compound, space group, theory, result
orthorhombic Ta14WRu intermetallic, "Cmmm, orthorhombic", DFT-r2SCAN, ε2^inter(3 eV) 16; ε2^inter(5 eV) 14
VRh, P4/mmm, DFT-r2SCAN, ε2^inter(3 eV) 24; ε2^inter(5 eV) 9.7
orthorhombic gold tin iridium sulfide AuSnIrS3, "Cmcm, orthorhombic", DFT-r2SCAN, ε2^inter(0.5 eV) 16; ε2^inter(0.75 eV) 6.2; ε2^inter(1 eV) 5.0; ε2^inter(1.25 eV) 6.4; ε2^inter(1.5 eV) 7.2; ε2^inter(2 eV) 10
tetragonal Au5Ga4 intermetallic, "I4/m, tetragonal", DFT-r2SCAN, ε2^inter(3 eV) 10; ε2^inter(5 eV) 4.6
orthorhombic MoRh2Pd intermetallic, "Pmmn, orthorhombic", DFT-r2SCAN, ε2^inter(0.5 eV) 90; ε2^inter(0.75 eV) 76; ε2^inter(1 eV) 55; ε2^inter(1.25 eV) 54; ε2^inter(1.5 eV) 46; ε2^inter(2 eV) 49
La2AgSb, P4/mmm, r2SCAN+rVV10, ε2^inter(3 eV) 12; ε2^inter(5 eV) 7.3
orthorhombic titanium tantalum germanide Ti4Ta2Ge5, "Ibam, orthorhombic", DFT-r2SCAN, ε2^inter(3 eV) 14; ε2^inter(5 eV) 14
VMo4Al, C2/m, DFT-r2SCAN, ε2^inter(3 eV) 24; ε2^inter(5 eV) 14
cubic ruthenium germanide RuGe, "Pm-3m, cubic", DFT-r2SCAN, ε2^inter(0.5 eV) 29; ε2^inter(0.75 eV) 13; ε2^inter(1 eV) 9.2; ε2^inter(1.25 eV) 8.7; ε2^inter(1.5 eV) 11; ε2^inter(2 eV) 15
LaAg2Ga, Amm2, DFT-r2SCAN, ε2^inter(0.5 eV) 81; ε2^inter(0.75 eV) 55; ε2^inter(1 eV) 41; ε2^inter(1.25 eV) 34; ε2^inter(1.5 eV) 24; ε2^inter(2 eV) 21
rhombohedral calcium nickel copper silicide CaNiCuSi, "R3m, rhombohedral", DFT-r2SCAN, ε2^inter(0.5 eV) 66; ε2^inter(0.75 eV) 25; ε2^inter(1 eV) 11; ε2^inter(1.25 eV) 7.9; ε2^inter(1.5 eV) 11; ε2^inter(2 eV) 8.1
orthorhombic Ni4GeSb, "Cmcm, orthorhombic", DFT-r2SCAN, ε2^inter(3 eV) 9.4; ε2^inter(5 eV) 10
monoclinic SrPt2InSn intermetallic, "P21/m, monoclinic", DFT-r2SCAN, ε2^inter(0.5 eV) 69; ε2^inter(0.75 eV) 50; ε2^inter(1 eV) 35; ε2^inter(1.25 eV) 27; ε2^inter(1.5 eV) 24; ε2^inter(2 eV) 14
V2Mo3Cr, Cmmm, DFT-r2SCAN, ε2^inter(3 eV) 26; ε2^inter(5 eV) 15
tetragonal yttrium iridium copper germanide YIrCuGe2, "I-4m2, tetragonal", DFT-r2SCAN, ε2^inter(3 eV) 10; ε2^inter(5 eV) 8.3
SrCaAu2Ge2, P-3m1, DFT-r2SCAN, ε2^inter(0.5 eV) 31; ε2^inter(0.75 eV) 15; ε2^inter(1 eV) 7.8; ε2^inter(1.25 eV) 15; ε2^inter(1.5 eV) 22; ε2^inter(2 eV) 12
rhombohedral cesium potassium barium chloride Cs4K3BaCl8, "R-3m, rhombohedral", r2SCAN+rVV10, ε2^inter(0.5 eV) 0.02; ε2^inter(0.75 eV) 0.01; ε2^inter(1 eV) 0.13; ε2^inter(1.25 eV) 0.17; ε2^inter(1.5 eV) 0.15; ε2^inter(2 eV) 0.12
Pd5AgAs2, Immm, DFT-r2SCAN, ε2^inter(0.5 eV) 86; ε2^inter(0.75 eV) 70; ε2^inter(1 eV) 35; ε2^inter(1.25 eV) 25; ε2^inter(1.5 eV) 24; ε2^inter(2 eV) 15
monoclinic silver bismuth sulfide Ag5BiS5, "C2/m, monoclinic", DFT-r2SCAN, ε2^inter(0.5 eV) 34; ε2^inter(0.75 eV) 14; ε2^inter(1 eV) 7.4; ε2^inter(1.25 eV) 4.3; ε2^inter(1.5 eV) 6.2; ε2^inter(2 eV) 4.3
orthorhombic BaYPt10 intermetallic, "Pmmm, orthorhombic", DFT-r2SCAN, ε2^inter(3 eV) 12; ε2^inter(5 eV) 6.3
orthorhombic SrMg5Cu2 intermetallic, "Immm, orthorhombic", DFT-r2SCAN, ε2^inter(3 eV) 5.1; ε2^inter(5 eV) 1.8
hexagonal PtAg3 intermetallic, "P-6m2, hexagonal", DFT-r2SCAN, ε2^inter(0.5 eV) 37; ε2^inter(0.75 eV) 26; ε2^inter(1 eV) 32; ε2^inter(1.25 eV) 15; ε2^inter(1.5 eV) 9.4; ε2^inter(2 eV) 7.6
Cu2O, Imma, DFT-r2SCAN, ε2^inter(0.5 eV) 3.9; ε2^inter(0.75 eV) 3.6; ε2^inter(1 eV) 3.3; ε2^inter(1.25 eV) 3.1; ε2^inter(1.5 eV) 3.6; ε2^inter(2 eV) 4.0
orthorhombic Ba2MgAg intermetallic, "Cmcm, orthorhombic", DFT-r2SCAN, ε2^inter(0.5 eV) 60; ε2^inter(0.75 eV) 42; ε2^inter(1 eV) 27; ε2^inter(1.25 eV) 21; ε2^inter(1.5 eV) 17; ε2^inter(2 eV) 13